Computed values

Calculations on PdIn3Bi3 (space group I4mm) with PET-OMAD-S (machine-learned potential) yield an energy of formation of -0.08 eV per atom.
Calculations on B-type Sc₂O₃ (space group C2/m, no. 12) (under 3 GPa) with HSE12s yield a calculated band gap of 5.66 eV. In experiments on Sc2O3 (Ia-3) at ambient pressure, the band gap is 5.9 eV (single crystal).